formula	space group	theory	remark	formation energy per atom [eV atom⁻¹]
BaCaSnSb2	Cmc21, orthorhombic	GGA-PBEsol	-	-0.76
PbHfO3	C2/m, monoclinic	DFT-LDA	doubtful: it includes the strain energy of another functional's geometry	-2.89
VRuSi	I4mm, tetragonal	TM	-	-0.58
GaAlPSb	Pmc21	HSE	-	-0.38